First-principles data

Formula  Symmetry  Case  Functional  Remark  Result
ordered CoNiGe0.5Si1.5  No. 6  on the lattice of Ir2Ni2GeSi3  PW91  -  DOS within ~0.2 eV of EF 0.415 states/eV per atom
CoTaW  No. 156  on the lattice of TaWMo  GGA-PBE  -  DOS within ~0.2 eV of EF 1.544 states/eV per atom; avg. Fermi velocity vF 2.005 10⁵ m/s; spin polarisation of the electronic states near the Fermi level 11.84 %; largest atomic spin magnetic moment 0.967 μ_B
AgAl  No. 6  +1.5% biaxial strain in the (001) plane  GGA-PBEsol  -  DOS within ~0.2 eV of EF 0.288 states/eV per atom; strain energy 3.462 meV per atom; mean biaxial stress (tension positive) 2.316 GPa
CoGeIrSi  No. 4  +0.75% uniaxial strain along [100]  LAK  doubtful  DOS within ~0.2 eV of EF 0.212 states/eV per atom
BrMg2MoN2  No. 187  on the lattice of Mg2MoN2Cl  DFT-LDA  doubtful  DOS within ~0.2 eV of EF 0.369 states/eV per atom
SSbTe2Y2  No. 164  -  SCAN  -  DOS within ~0.2 eV of EF 0.525 states/eV per atom
AuLi2Sn  No. 216  -2.4% biaxial strain in the (111) plane  PBEsol+D3(BJ)  -  DOS within ~0.2 eV of EF 0.245 states/eV per atom; avg. Fermi velocity vF 10.51 10⁵ m/s
LaZn  No. 221  -  vdW-DF  -  DOS within ~0.2 eV of EF 1.032 states/eV per atom; avg. Fermi velocity vF 4.246 10⁵ m/s; arithmetic mean of the Voigt and Reuss shear moduli 26.16 GPa; shear sound speed (polycrystalline) 2.058 km s⁻¹; θD from elastic constants 226.6 K
VWCN  R3m  +2% uniaxial strain along [0001]  GGA-PBEsol  -  DOS within ~0.2 eV of EF 0.429 states/eV per atom; avg. Fermi velocity vF 4.628 10⁵ m/s; strain energy 3.842 meV per atom; uniaxial tensile stress (negative in compression) 6.609 GPa
ZrTiBr3Cl3  P31m  +0.5% biaxial strain in the (0001) plane  PBE+D3(BJ)  -  DOS within ~0.2 eV of EF 0.538 states/eV per atom; spin polarisation of the electronic states near the Fermi level 80.27 %; largest atomic spin magnetic moment 0.323 μ_B; strain energy 0.013 meV per atom; mean biaxial stress (tension positive) 0.110 GPa
MoSi4Ti3  No. 47  -  DFT-LDA  -  DOS within ~0.2 eV of EF 0.589 states/eV per atom
MoAg  Cmmm  -  WC  -  DOS within ~0.2 eV of EF 0.693 states/eV per atom; avg. Fermi velocity vF 5.623 10⁵ m/s
AuGaSTe  No. 160  -  optB86b-vdW  -  DOS within ~0.2 eV of EF 0.131 states/eV per atom
OZn  No. 129  -  r²SCAN+rVV10  doubtful  DOS within ~0.2 eV of EF 0.022 states/eV per atom
hcp Au  P63/mmc  -  GGA-PBEsol  -  DOS within ~0.2 eV of EF 0.299 states/eV per atom; avg. Fermi velocity vF 12.90 10⁵ m/s
CHf2N2Zr2  No. 160  +1.5% biaxial strain in the (0001) plane, other dimensions held  PW91  -  DOS within ~0.2 eV of EF 0.446 states/eV per atom
CoNiRu2  No. 187  -  DFT-LDA  -  DOS within ~0.2 eV of EF 1.155 states/eV per atom; avg. Fermi velocity vF 3.328 10⁵ m/s; spin polarisation of the electronic states near the Fermi level 7.45 %; largest atomic spin magnetic moment 0.788 μ_B
AgW3  No. 10  -  DFT-LDA  -  DOS within ~0.2 eV of EF 0.659 states/eV per atom
Al2CoNi  No. 8  -  GGA-PBE  -  DOS within ~0.2 eV of EF 0.512 states/eV per atom; avg. Fermi velocity vF 3.345 10⁵ m/s
CGe2Si2  No. 160  -2% biaxial strain in the (0001) plane  GGA-PBEsol  -  DOS within ~0.2 eV of EF 0.206 states/eV per atom; mean biaxial stress (tension positive) -3.452 GPa
BiFe2O6Ti  No. 146  -  rSCAN  -  DOS within ~0.2 eV of EF 0.691 states/eV per atom; largest atomic spin magnetic moment 3.743 μ_B
ZrTi3Si2Ge2  Pm  +1.6% biaxial strain in the (010) plane, other dimensions held  r2SCAN meta-GGA  -  DOS within ~0.2 eV of EF 0.421 states/eV per atom; strain energy 7.992 meV per atom; mean biaxial stress (tension positive) 4.924 GPa
Pb2CGe  Pmn21  -  PBEsol+D3  -  DOS within ~0.2 eV of EF 0.150 states/eV per atom
C15 Au2Na  -  -  SCAN  -  DOS within ~0.2 eV of EF 0.223 states/eV per atom
C3Si2Ta  No. 156  -  GGA-PBE  -  DOS within ~0.2 eV of EF 0.394 states/eV per atom
HfNbO4  No. 115  -4.5% uniaxial strain along [100]  GGA-PBEsol  -  DOS within ~0.2 eV of EF 0.679 states/eV per atom; strain energy 20.41 meV per atom; uniaxial tensile stress (negative in compression) -12.56 GPa
Cu2MgSiS4  P-3m1  -  GGA-PBE  -  DOS within ~0.2 eV of EF 0.428 states/eV per atom
AsBi3Nb2Ta2  No. 5  -2% biaxial strain in the (001) plane  GGA-PBE  -  DOS within ~0.2 eV of EF 0.253 states/eV per atom
Al4CoPtRu2  No. 65  -  GGA-PBEsol  -  DOS within ~0.2 eV of EF 0.393 states/eV per atom; spin polarisation of the electronic states near the Fermi level 4.54 %; largest atomic spin magnetic moment 0.169 μ_B
NbSi2Zr  No. 47  -  GGA-PBE  -  DOS within ~0.2 eV of EF 0.565 states/eV per atom
BaNiS2  No. 129  +2% uniaxial strain along [110], other dimensions held  vdW-DF2  -  DOS within ~0.2 eV of EF 0.652 states/eV per atom; strain energy 3.853 meV per atom; uniaxial tensile stress (negative in compression) 2.464 GPa
ordered Sn0.5Ge0.5  No. 51  +0.75% shear strain between [100] and [010]  PBE+D3(BJ)  doubtful  DOS within ~0.2 eV of EF 0.099 states/eV per atom